[ωB97X-D3(BJ)] gas-phase protolysis of cobalt acetylacetonate, Co(acac)2, by HI to give Co(acac)I + Hacac (enol), Hacac: acetylacetone (enol), acac: acetylacetonate: length of the new cobalt–iodine bond in the first reaction product = 2.45 Å, Mayer bond order (MBO) of the newly formed Co–I bond in the first product = 1.10, q_Co (Hirshfeld, product 1) = 0.38 e, length of the newly formed H–O bond in the second product = 1.01 Å, Mayer bond index for the H-O bond formed in the second product = 0.86